Pb5S2Se3 (Immm) / OFR2 / computed lowest direct bandgap 0.517 eV
CuScO2, (11-20)-oriented film, thickness ≈ 10 Å / HSEsol / computed lowest direct bandgap 3.644 eV
CdZn4S4Se (I-4m2), (100) surface, 5.8 Å film / r²SCAN+D4 / computed lowest direct bandgap 2.335 eV
Zn2YbAs2 (P-3m1), (11-20) face, 6.2 Å thick film / HISS / computed lowest direct bandgap 1.121 eV
rutile titanium dioxide (P42/mnm), (001) face, 5.9 Å thick film / r²SCAN / computed lowest direct bandgap 3.110 eV; vs measured: bulk TiO2 (rutile, P42/mnm): smallest direct gap 3.2 eV
NbK3Se2Te2 (Fmm2), (110) face, 20.2 Å thick film / HISS / computed lowest direct bandgap 2.327 eV
silicon monotelluride (C2), 2D form, 3 monolayers / rVV10 / computed lowest direct bandgap 0.403 eV
ZrSnBr6 (R-3), (11-20) face, 17.1 Å thick film / HISS / computed lowest direct bandgap 2.823 eV
Bi3CuO6 (P2/m), (110) face, 12.6 Å thick film / PBEsol / computed lowest direct bandgap 0.376 eV
Bi2AlGa (I-42d), (110) face, 9.0 Å thick film / HSE06 / computed lowest direct bandgap 0.918 eV
Mo2STe3 (C2/m), sheet, 2 layers / GW (G0W0 from PBEsol) / computed lowest direct bandgap 1.501 eV
GeAsSe (C2/m), 2D form, 3 monolayers / LDA / computed lowest direct bandgap 0.346 eV
SrPO3F (P21/c) / HSEsol / computed lowest direct bandgap 7.338 eV
Zr3HfS8 (P2/m), 2D form, 1 layer thick / PBEsol / computed lowest direct bandgap 1.119 eV
PdSnS4 (P2/m), sheet, 2 layers / rVV10 / computed lowest direct bandgap 0.863 eV
Li4SrBi2 (R-3m) / HSE12+SOC / computed lowest direct bandgap 0.885 eV / orientationally averaged effective hole mass (harmonic average) 0.138 m_0